Computed values

A Ga_{Hf}-Ti_{Hf} pair in HfZrO4 in Pc (polar orthorhombic phase, Hf and Zr in alternate (001) planes, charge 0, spin 1/2, about C1 symmetry, nucleus: Zr with 7 O at 2.03 to 2.29 Å, 3.53 Å from the atom with the most spin) was studied in HSE06 (remark: not checked against measurements; a lower, rearranged state exists), where its ⁹¹Zr quadrupole coupling constant C_Q equals -29.0 MHz and its η_EFG equals 0.71.
Within HSE06, a Cl_{O}-Sr_{Zr} pair in monoclinic ZrO2 (charge -2, spin 1/2, on the O site with 3 Zr at a mean 2.09 Å, about C1 symmetry, nucleus: Zr with 7 O at 2.05 to 2.27 Å, 5.57 Å from the atom with the most spin) (remark: not checked against measurements) is found to have a ⁹¹Zr quadrupole coupling constant C_Q of -26.1 MHz and a η_EFG of 0.14.